Calculated properties

When an O atom (bonded to 1 In and 2 Ga; 1.79 Å from the defect) at interstitial H (charge +1; as a hydroxyl; nearest metals Ga at 2.4 Å, Ga at 2.6 Å, In at 2.7 Å, In at 2.8 Å and Ga at 2.9 Å) in amorphous InGaZnO4 (cooled at 270 K/ps) is calculated with r2SCAN (remark: such values missed their lab check; a learned potential made the glass), the ¹⁷O quadrupolar coupling constant C_Q is 4.84 MHz and the η (EFG) is 0.53.